Calculated properties

compound & system & functional & remark & result \\
\hline
otherwise H-passivated (110) surface of Si & band of the scissor of SiH2 bonded to C and Si (one mode per cell) at the reacting site before the step SiH2CH3* → SiH* + CH4(g) (at two bonded surface atoms (Si-SiH2CH3 and Si-H)), 1.3 nm² surface cell & r2SCAN+rVV10 & not checked against measurements & surface-normal component of the infrared intensity per cell 0.1 km/mol \\
β-Si3N4(0001) with NH2 and NH coverages of 6.0 and 6.0 nm⁻² & band of the symmetric N-H stretch of NH2 bonded to Hf (the higher in wavenumber of 2 such; one mode per cell) at the reacting site after the step N-HfCl2(NH2)* + NH3 → N-HfCl(NH2)2* + HCl (earlier: HfCl4 binds at N-H and loses Cl as HCl, then NH3 replaces the grafted group's Cl with NH2, releasing HCl), 1.5 nm² surface cell & PBEsol & not checked against measurements; the product may have lower forms; rough, from few k-points & absolute IR intensity A per cell (E ∥ surface, both directions summed) 62 km/mol \\
OH-terminated α-cristobalite SiO2(101) with 4.9 single Si-OH groups per nm² & band of the rock of CH3 bonded to Si (the highest in wavenumber of 4 such; one mode per cell) at the reacting site after the step O-H* + SiMe3Cl → O-SiMe2Cl* + CH4, 1.6 nm² surface cell & r2SCAN+rVV10 & not checked against measurements; the product may have lower forms & surface-normal component of the infrared intensity per cell 0.0 km/mol \\
amorphous InGaZnO4 with 6.9 OH per nm² & band of the antisymmetric deformation of CH3 bonded to Al (2 modes per cell) at the reacting site after the step O-H* + O-AlMe2* → (O)2AlMe* + CH4 (earlier: AlMe3 monomer binds at O-H and loses Me as CH4), 1.2 nm² cell & rev-vdW-DF2 & not checked against measurements; one small patch, and a learned potential made the glass; the product may have lower forms & surface-normal component of the infrared intensity per cell 2.6 km/mol \\